DFT results

Eu2NiHg10 in I4/mmm
functional: PBE+U
maximum spin magnetic moment on a single atom: 6.760 μB

Mn2NiMoO6 in R3, at 8 GPa
functional: HSE06
remark: doubtful
maximum spin magnetic moment on a single atom: 4.373 μB

USn$_{3}$ in P4/mmm, (110) plane strained biaxially by +1.5%
functional: HSE06
remark: doubtful: the result may have an error that comes from the set-up or the analysis
maximum spin magnetic moment on a single atom: 2.530 μB

LiMnN in Pmn21
functional: HSE06
maximum spin magnetic moment on a single atom: 1.281 μB

LaV$_{2}$O$_{6}$ in C2/m, (010) plane strained biaxially by +3%
functional: vdW-DF
maximum spin magnetic moment on a single atom: 0.499 μB

Sc2TiVO6 in R3
functional: r²SCANh
remark: not the ground state
maximum spin magnetic moment on a single atom: 2.188 μB

TaVS$_{4}$ in C2/m
functional: HSEsol
maximum spin magnetic moment on a single atom: 1.528 μB

LuCrO$_{4}$ in I4$_{1}$/amd, ferromagnetic (001) planes stacked antiferromagnetically
functional: HSE06
maximum spin magnetic moment on a single atom: 0.998 μB

chromium(III) vanadate in C2/m, same cell size and shape as NiVO$_{4}$
functional: r²SCAN
remark: doubtful
maximum spin magnetic moment on a single atom: 2.341 μB
expt.: unstrained CrVO4 (CrVO4 type, Cmcm): ordered moment = 2.1 μB (for Cr, neutron diffraction)

BeMnTe$_{2}$ in I$\bar{4}$2d, same cell size and shape as BeZnTe$_{2}$
functional: HSE06
maximum spin magnetic moment on a single atom: 4.483 μB

C$_{6}$H$_{8}$Cl$_{6}$Cu$_{2}$N$_{4}$ in P$\bar{1}$, (001) plane strained biaxially by -2.4%
functional: r²SCAN+D4
remark: not the ground state
maximum spin magnetic moment on a single atom: 0.582 μB

Ti$_{2}$Fe$_{2}$Ir$_{2}$SnAl in P$\bar{4}$m2, uniaxial [110] strain of -3%, laterally clamped
functional: HISS
remark: doubtful: the cells may be in different spin or electronic states, so their differences needn't come from the stated change
maximum spin magnetic moment on a single atom: 0.929 μB
strain energy: 14.50 meV atom⁻¹
uniaxial stress σ (positive in tension): -14.11 GPa